SrPuO2(TeO3)2 in C2/m by r2SCAN+rVV10 => layer exfoliation energy 40.7 meV Å⁻², per-atom exfoliation energy 105 meV per atom, single-layer ionisation potential 5.77 eV
copper sulphate in P21/m by r2SCAN+rVV10 => layer exfoliation energy 16.7 meV Å⁻², per-atom exfoliation energy 44 meV per atom, single-layer ionisation potential 7.79 eV, monolayer electron affinity χ 6.23 eV
Co2TaSe3 in P21/m by r2SCAN+rVV10 => layer exfoliation energy 22.5 meV Å⁻², per-atom exfoliation energy 71 meV per atom, single-layer ionisation potential 4.59 eV, monolayer electron affinity χ 4.48 eV
palladous sulfate in Cc by r2SCAN+rVV10 => layer exfoliation energy 15.6 meV Å⁻², per-atom exfoliation energy 48 meV per atom, single-layer ionisation potential 7.17 eV, monolayer electron affinity χ 5.77 eV
Ba8Pt3As in R-3m by r2SCAN+rVV10 => layer exfoliation energy 33.1 meV Å⁻², per-atom exfoliation energy 205 meV per atom, monolayer DOS at E_F 0.90 per eV per atom, Φ_monolayer 2.61 eV, single-layer total magnetization 2.66 μB per formula unit
SrCaCu2 in R3m by r2SCAN+rVV10 => layer exfoliation energy 50.0 meV Å⁻², per-atom exfoliation energy 191 meV per atom, monolayer DOS at E_F 0.64 per eV per atom, vacuum level shift ΔE_vac across the layer 0.08 eV, monolayer thickness t (top to bottom atomic plane) 3.76 Å
Ca3Cu2O4I2 in I4/mmm by r2SCAN+rVV10 => layer exfoliation energy 16.9 meV Å⁻², per-atom exfoliation energy 23 meV per atom, single-layer ionisation potential 6.26 eV
Mn2RuTe6 in P-31m by r2SCAN+rVV10 => layer exfoliation energy 23.7 meV Å⁻², per-atom exfoliation energy 105 meV per atom, exfoliation energy E_exf with the layer frozen at its bulk geometry 34.4 meV Å⁻², exfoliation energy E_exf referenced to a more stable stacking sequence 24.5 meV Å⁻², monolayer DOS at E_F 0.38 per eV per atom
CuAsTe2 in Pnma by r2SCAN+rVV10 => layer exfoliation energy 35.5 meV Å⁻², per-atom exfoliation energy 121 meV per atom, monolayer DOS at E_F 0.15 per eV per atom, monolayer band overlap 0.03 eV, Φ_monolayer 4.61 eV
Ba8RhAu2 in C2/m by r2SCAN+rVV10 => layer exfoliation energy 36.6 meV Å⁻², per-atom exfoliation energy 230 meV per atom, monolayer DOS at E_F 0.59 per eV per atom, Φ_monolayer 2.48 eV, single-layer total magnetization 0.86 μB per formula unit
CdS2O6F2 in P-3 by r2SCAN+rVV10 => layer exfoliation energy 11.3 meV Å⁻², per-atom exfoliation energy 23 meV per atom, single-layer ionisation potential 8.33 eV, monolayer electron affinity χ 2.87 eV
Ga2S3 in Cmc21 by r2SCAN+rVV10 => layer exfoliation energy 18.0 meV Å⁻², per-atom exfoliation energy 39 meV per atom, single-layer ionisation potential 6.93 eV, monolayer electron affinity χ 4.59 eV
TaNi2Se3 in P21/m by r2SCAN+rVV10 => layer exfoliation energy 22.8 meV Å⁻², per-atom exfoliation energy 69 meV per atom, monolayer DOS at E_F 0.36 per eV per atom, Φ_monolayer 5.06 eV, monolayer thickness t (top to bottom atomic plane) 3.58 Å
IrSBr in Pmmn by r2SCAN+rVV10 => layer exfoliation energy 17.3 meV Å⁻², per-atom exfoliation energy 48 meV per atom, single-layer ionisation potential 5.54 eV
Mn(AsF6)2 in P-1 by r2SCAN+U+rVV10 => layer exfoliation energy 14.8 meV Å⁻², per-atom exfoliation energy 23 meV per atom, single-layer ionisation potential 9.46 eV, monolayer electron affinity χ 5.09 eV, monolayer thickness t (top to bottom atomic plane) 6.96 Å
Ta2PdSe4S2 in C2/m by r2SCAN+rVV10 => layer exfoliation energy 21.5 meV Å⁻², per-atom exfoliation energy 75 meV per atom, monolayer DOS at E_F 0.15 per eV per atom, monolayer band overlap 0.35 eV, Φ_monolayer 5.25 eV